1. reaction Mo(OH)* → Mo* + OH* on Mo/Si-terminated tetragonal MoSi2(110): rev-vdW-DF2 Mo-O distance in the transition state (breaking bond) 2.27 Å, magnitude of the transition state's imaginary frequency (rigid slab) 104 cm-1, net Bader charge on the adsorbate in the transition state -0.70 e, zero-point correction to the forward barrier 0.01 eV
2. Mo(OH)Cl2_ads → MoCl2_ads + OH_ads on Mo2N(001) (β phase, Mo/N surface termination): rev-vdW-DF2 Mo-O distance in the transition state (breaking bond) 3.42 Å, magnitude of the transition state's imaginary frequency (rigid slab) 106 cm-1, net Bader charge on the adsorbate in the transition state -1.16 e, zero-point correction to the forward barrier -0.04 eV
3. reaction MoO2(acac)* → MoO(acac)* + O* on Mo(110), acac: acetylacetonate: rev-vdW-DF2 (remark: the barrier may be too low, as DFT didn't follow the whole path) Mo-O distance in the transition state (breaking bond) 2.63 Å, magnitude of the transition state's imaginary frequency (rigid slab) 42 cm-1, net Bader charge on the adsorbate in the transition state -2.20 e, zero-point correction to the forward barrier 0.03 eV